Computed values

| compound | space group | system | theory | remark | result |
|---|---|---|---|---|---|
| Ga1 Ir7 | Fm-3m, no. 225 | - | HISS | - | electronic DOS in a window of about ±0.4 eV centered on the Fermi energy 0.480 states/eV per atom; VRH shear modulus G 234.7 GPa; isotropic Young's modulus in the Voigt–Reuss–Hill (VRH) scheme 583.9 GPa; c11 606.0 GPa; c12 267.2 GPa; c44 292.0 GPa |
| Co1 Fe1 Ni10 | C2/m, no. 12 | - | r2SCAN | doubtful: two programs disagree under PBEsol | enthalpy of formation -0.04 eV atom⁻¹ |
| Cd2 Cs2 O1 Se2 | C2/m, no. 12 | - | PBEsol | - | cell volume per atom 28.5 A^3/atom |
| Al4 Co3 Ir1 | Pmmm, no. 47 | - | HSE06 | - | compression modulus 216 GPa |
| (110) Ga1 In2 Te3 surface | I4/mmm, no. 139 | 6.1 Å thick film | r2SCAN | - | WF 4.49 eV |
| WZnAl2 | I-4m2 | - | PET-MAD-S 1.6 (machine-learned potential) | - | compression modulus 158 GPa |
| Au3 Ga4 Pd1 Y2 | C222, no. 21 | Li_Ga defect (site 2 of 3), 1 in every 12 substituted | PBEsol | - | substitution energy E_sub 0.14 eV |
| Mo1 Ti5 | P-1, no. 2 | neutral V_Ti defect (13-fold site), Mo-rich limit, 36-atom supercell | HSE06 | doubtful: it includes the strain energy of another functional's geometry | energy of formation 2.77 eV |
| RhAg8 | I4/mmm | neutral Ag vacancy (next to 11 Ag and 1 Rh), 27-atom cell | HSEsol | - | electronic DOS in a window of about ±0.4 eV centered on the Fermi energy 0.340 states/eV per atom |
| Hf1 Mn2 O6 Sn1 | R3, no. 146 | Ga_Mn defect (6-fold site), 1 in every 8 substituted | r2SCAN | - | substitution energy E_sub 2.25 eV |
| (110) In2 S1 Sn1 surface | I-42d, no. 122 | 8.8 Å thick film | HSE06 | - | calculated VBM–CBM gap 1.19 eV |
| Fe4 Ge2 Yb1 | P42/mnm, no. 136 | - | HSE06 | - | electronic DOS in a window of about ±0.4 eV centered on the Fermi energy 0.536 states/eV per atom; spin polarisation near the Fermi level -33.57 %; largest on-site spin moment 2.846 Bohr magnetons |